[HSE] Hf1 Nb3 P4 (Pm3̄m): heat of formation = -0.9 eV atom⁻¹
[GGA-PBEsol] K2 Pd1 S3 (C2/m): Debye temperature from elastic wave velocities = 251.8 K
[r2SCAN+SOC] As1 Ba4 Sb1 (P4/mmm), on the lattice of Sr4SbAs: D(E) averaged from about 0.2 eV below to about 0.2 eV above EF = 0.539 states/eV per atom
[HSEsol] Hf1 Mg1 O6 Y2 (R3̄), on the lattice of MgLa2HfO6: min. optical phonon freq. at Γ (imag. as negative) = 130.4 cm-1
[HSE12] CsAuZnSe2 (Cmme), +2.25% shear strain between [001] and [100]: calculated electronic band gap = 3.0 eV
[PET-MAD-S 1.6 (machine-learned potential)] Cs2AsF5 (I4mm): bulk modulus = 18 GPa
[vdW-DF-C09] Hf2 S3 Se3 Sn1 (P3m1), +1.5% biaxial strain in the (0001) plane: strain energy = 4.796 meV per atom, mean biaxial stress (tension positive) = 2.180 GPa
[r²SCAN] Rh2Ni2Mg3In (Fmmm): D(E) averaged from about 0.4 eV below to about 0.4 eV above EF = 0.288 states/eV per atom, max. Γ phonon freq. (computed cell) = 342.0 cm-1, mixing enthalpy with respect to P4/mmm RhNiMg₂ and P4/mmm RhNiIn₂ = -67.28 meV per atom
[HISS] Sc3AgAl2 (P4/mmm) (remark: doubtful: it relaxed to a cell whose proportions differ from the given one's by over 8%): min. optical phonon freq. at Γ (imag. as negative) = 99.25 cm-1
[HSE] Be1 Pb1 Te3 Zn1 (Cc), on the lattice of BeZnCdTe3: calculated electronic band gap = 1.0 eV
[HSE] InAl4AsPSb3 (Cm): heat of formation = -0.4 eV atom⁻¹
[OFR2] In2 Sc1 (P6/mmm): heat of formation = -0.4 eV atom⁻¹
[r²SCAN] Br3 I1 Pt2 (P1), -1% biaxial strain in the (001) plane (remark: without LO-TO splitting): highest phonon wavenumber at q = 0 (without LO–TO splitting) = 237 cm-1
[G0W0+BSE] Cs2 F5 O1 Sb1 (I4mm): lowest direct exciton binding energy = 3.035 eV, lowest dipole-allowed exciton energy = 3.864 eV, 589 nm refractive index with excitonic contributions included = 1.474
[GGA-PBEsol] Pb1 Ta5 (Cmmm): min. optical phonon freq. at Γ (imag. as negative) = 61.97 cm-1
[HSE] CdSb2 (I4122), -1.5% biaxial strain in the (110) plane: calculated direct band gap = 0.682 eV
[GGA-PBEsol] Pb7Se6Te (R3m): electron effective mass m* = 0.37 m0
[r2SCAN+D3(BJ)] H2 O4 S1 (C2/c): mass per unit volume = 2.205 g/cm³, average nearest-neighbor distance = 1.181 Å, conventional unit cell angle β = 111.8 degrees, maximum distance from O to its first-shell neighbors = 1.430 Å
[GGA-PBEsol] Al1 Ca1 Cu1 (P6̄2m): D(E) averaged from about 0.2 eV below to about 0.2 eV above EF = 0.564 states/eV per atom, GH = 35.60 GPa, E_VRH = 89.68 GPa, C11 = 102.7 GPa, C12 = 36.20 GPa, C13 = 44.91 GPa
[LDA] Al2 As4 Ga5 Sb3 (R3m): calculated electronic band gap = 0.0 eV
[mTASK] B8 Nb1 V1 (C2/m), at 12 GPa: D(E) averaged from about 0.2 eV below to about 0.2 eV above EF = 0.264 states/eV per atom
[PBEsol on HSE06 bands + SOC] Ge2 Si1 (P3̄m1), -0.75% biaxial strain in the (0001) plane: electron drift mobility at 300 K, perpendicular to the strain plane = 1043 cm²/(V s)
[MACE-MPA-0 (machine-learned potential)] Ba1 I1 K1 O6 Sr1 (R3): min. optical phonon freq. at Γ (imag. as negative) = 93.35 cm-1
[r²SCAN] As1 Ti1 (P6₃/mmc): mean atomic volume = 17 Å^3/atom
[r²SCAN] Al4P3As (R3m), at 2 GPa: a = 3.876 Å, lattice parameter c = 37.99 Å, mass per unit volume = 2.779 g/cm³, average nearest-neighbor distance = 2.361 Å, smallest first-neighbour distance of arsenic = 2.401 Å, maximum distance from As to its first-shell neighbors = 2.433 Å
[PET-OMat-S (machine-learned potential)] Cd2 Hg5 Te7 (R3m): mean atomic volume = 37 Å^3/atom
[HISS+SOC] Cl2 Cs2 I2 Sn1 (I4/mmm): C13 = 4.88 GPa, C33 = 22.95 GPa, C44 = 2.81 GPa, Poisson's ratio from the Hill-averaged bulk and shear moduli = 0.306, longitudinal acoustic velocity (polycrystalline average) = 2.420 km/s, transverse wave speed cT in a polycrystalline solid = 1.279 km/s
[r²SCAN] stannite Cu2CdGeSe4 (I-42m): heat of formation = -0.4 eV atom⁻¹
[GGA-PBEsol] Cl2 Li1 Tl1 (Cmcm), -1.5% biaxial strain in the (010) plane: mean atomic volume = 24 Å^3/atom
[AM05] Mo2 V1 W3 (P4/mmm): mean atomic volume = 15 Å^3/atom
[r²SCAN] Ir1 Pt3 Si2 (P4̄m2): D(E) averaged from about 0.2 eV below to about 0.2 eV above EF = 0.141 states/eV per atom, GH = 96.22 GPa, E_VRH = 255.2 GPa, Poisson's ratio from the Hill-averaged bulk and shear moduli = 0.326, longitudinal acoustic velocity (polycrystalline average) = 4.947 km/s, transverse wave speed cT in a polycrystalline solid = 2.512 km/s
[GGA-PBEsol] N2 Nb2 Ru1 Ti1 (Imm2), on the lattice of TiMo2RuN2: D(E) averaged from about 0.2 eV below to about 0.2 eV above EF = 0.445 states/eV per atom, Drude ħω_p (rms average over x, y and z) = 2.755 eV, direction-averaged ρλ = 18.82 10⁻¹⁶ Ω m²